At the PBE+D3(BJ) level, an ultrathin sheet of InSbTe3 (+0.8% biaxial strain in its plane) (remark: doubtful) shows an ionization potential (IP) of 5.24 eV.

At the DFT (r2SCAN) level, Cs4MnNi3F12 (space group R-3m) shows a magnetic moment per atom of 0.05 μ_B/atom.

According to DFT (PBEsol), InTlSe2 (space group I4/mcm) has an average DOS within approximately ±0.2 eV of the Fermi level of 0.293 states/eV per atom.

According to DFT (PBE), MgInAlO4 (space group R3m) (remark: without LO-TO splitting) has a highest Γ-point phonon frequency of 683 cm⁻¹.

At the DFT (PBE) level, AuGaTe2 (space group P4/nmm) (+3% biaxial strain in the (001) plane, other dimensions held) shows a mean distance to the closest neighbouring atom of 2.893 Å, a shortest Ga–neighbor distance in the first coordination shell of 2.900 Å and a longest Ga–neighbour distance in the first coordination sphere of 3.013 Å.

At the DFT (PBE) level, W2SeO9 (space group P4/mmm) (at 1.5 GPa) shows a ΔV/V of -0.768 %.

At the PET-OMAD-S (machine-learned potential) level, InGaAsBi (space group Pmm2) shows a bulk modulus of 45 GPa.

At the DFT (LDA) level, Ti2Ru4PtAl3 (space group R3m) (+1.5% uniaxial strain along [0001]) shows an average DOS within approximately ±0.2 eV of the Fermi level of 0.348 states/eV per atom, an elastic strain energy of 2.730 meV/atom and a stress along the uniaxial loading direction (positive for tension) of 4.241 GPa.

According to DFT (r2SCAN), TaNb5CN5 (space group P3m1) has a theoretical band gap of 0.00 eV.

According to r²SCAN+rVV10, In2Al4N5Sb (space group P3m1) (+2% biaxial strain in the (0001) plane, other dimensions held) has an average DOS within approximately ±0.4 eV of the Fermi level of 0.110 states/eV per atom.

At the DFT (PBEsol) level, γ′-Fe4C (space group Pm-3m) shows a mean atomic volume of 10.3 A^3/atom.

At the rVV10 level, ZnGeO2 (space group P4/nmm) shows a formation energy of -1.18 eV atom⁻¹.

According to DFT (PBE), SrCaO2 (space group R-3m) (at 6 GPa) has a min. optical phonon freq. at Γ (imag. as negative) of 146.1 cm⁻¹.

At the DFT (PBE) level, PdCo (space group R-3m) (remark: not the ground state) shows a formation energy of 0.15 eV atom⁻¹.

At the DFT (PBEsol) level, PbS2O5 (space group P21/c) (+3% biaxial strain in the (001) plane) shows a longest Pb–neighbour distance in the first coordination sphere of 3.309 Å and a strain along the (001) plane normal of 0.223 %.

According to DFT (PBE), MoWO5 (space group I4mm) (on the lattice of HfWO5) has a mean distance to the closest neighbouring atom of 1.928 Å and an average nearest-neighbor distance at the 5-coordinate Mo site of 1.955 Å.